DFT results

In experiments on LiMgBi (F-43m), the band gap is 0.4 eV (antifluorite type). half-Heusler LiMgBi was studied in HSE06, where its calculated Eg (direct) equals 1.07 eV.

K3LuBr6 in R-3c, rhombohedral was studied in HSE06, where its calculated Eg (direct) equals 5.93 eV.